Computed values

Task: estimate the r2SCAN result for N trapped at a vacancy in Nb (Im-3m) (N next to 6 Nb).
Answer: lowest of the three local vibrational mode energies of N (host atoms fixed) 54 meV, second-lowest of the three local vibrational mode energies of N (host atoms fixed) 57 meV and highest N vibrational frequency ħω in the rigid-lattice approximation 78 meV

Q: What does r2SCAN give for diffusion of interstitial nitrogen in NiAl (Pm-3m) (at the top of the highest barrier on the 3D diffusion pathway, 2 Al and 2 Ni neighboring N)?
A: The ħω of N (softer of two modes perpendicular to the path, fixed host) is 72 meV and the energy ħω of the higher of the two N modes transverse to the diffusion path (frozen lattice) is 91 meV.

Task: estimate the r2SCAN result for diffusion of interstitial nitrogen in RhSi (Pnma) (at the top of the highest barrier on the 3D diffusion pathway, 2 Si and 2 Rh neighboring N).
Answer: ħω of N (softer of two modes perpendicular to the path, fixed host) 70 meV and energy ħω of the higher of the two N modes transverse to the diffusion path (frozen lattice) 83 meV

Q: What does RPBE give for N trapped at a vacancy in Co (Fm-3m) (ferromagnetic, N next to 5 Co)?
A: The lowest of the three local vibrational mode energies of N (host atoms fixed) is 54 meV, the second-lowest of the three local vibrational mode energies of N (host atoms fixed) is 70 meV and the highest N vibrational frequency ħω in the rigid-lattice approximation is 70 meV.

Task: estimate the r2SCAN result for the nitrogen interstitial in Ru2Al3 (I4/mmm) (most stable position, N coordination: 2 Al + 4 Ru).
Answer: lowest of the three local vibrational mode energies of N (host atoms fixed) 64 meV, second-lowest of the three local vibrational mode energies of N (host atoms fixed) 65 meV and highest N vibrational frequency ħω in the rigid-lattice approximation 88 meV

Q: What does r2SCAN give for nitrogen trapped by the silicon vacancy in Ni3Si (Pm-3m) (N coordination: 1 Si + 4 Ni)?
A: The lowest of the three local vibrational mode energies of N (host atoms fixed) is 55 meV, the second-lowest of the three local vibrational mode energies of N (host atoms fixed) is 80 meV and the highest N vibrational frequency ħω in the rigid-lattice approximation is 80 meV.

Task: estimate the r2SCAN result for diffusion of interstitial nitrogen in Al (Fm-3m) (at the top of the highest barrier on the 3D diffusion pathway, 4 Al neighboring N).
Answer: ħω of N (softer of two modes perpendicular to the path, fixed host) 57 meV and energy ħω of the higher of the two N modes transverse to the diffusion path (frozen lattice) 83 meV

Q: What does r2SCAN give for diffusion of interstitial nitrogen in Ti (P63/mmc) (N at the maximum of the energy profile for [001] diffusion, neighboring 5 Ti)?
A: The ħω of N (softer of two modes perpendicular to the path, fixed host) is 50 meV and the energy ħω of the higher of the two N modes transverse to the diffusion path (frozen lattice) is 83 meV.

Task: estimate the r2SCAN result for one nitrogen atom captured by a single vacancy in Zr (P63/mmc) (N at a site neighboring 5 Zr).
Answer: lowest of the three local vibrational mode energies of N (host atoms fixed) 48 meV, second-lowest of the three local vibrational mode energies of N (host atoms fixed) 58 meV and highest N vibrational frequency ħω in the rigid-lattice approximation 59 meV

Q: What does r2SCAN give for nitrogen trapped by the aluminum vacancy in CuAl2 (I4/mcm) (N at a site neighboring 4 Al)?
A: The lowest of the three local vibrational mode energies of N (host atoms fixed) is 67 meV, the second-lowest of the three local vibrational mode energies of N (host atoms fixed) is 67 meV and the highest N vibrational frequency ħω in the rigid-lattice approximation is 76 meV.

Q: What does r2SCAN give for nitrogen trapped by the aluminum vacancy in TiAl (P4/mmm) (N coordination: 1 Al + 4 Ti) (remark: run without spin, though r2SCAN would give the crystal moments)?
A: The lowest of the three local vibrational mode energies of N (host atoms fixed) is 56 meV, the second-lowest of the three local vibrational mode energies of N (host atoms fixed) is 72 meV and the highest N vibrational frequency ħω in the rigid-lattice approximation is 72 meV.